Calculated properties

crystal; case; theory; remark; total-energy difference (strained minus stress-free cell) [meV per formula unit]; average in-plane stress σ_avg (> 0 for tension) [GPa]
rutile TiO2; (110) film at +2% biaxial strain, space group Ima2; r2SCAN+rVV10; not checked against measurements; 36.2; 8.4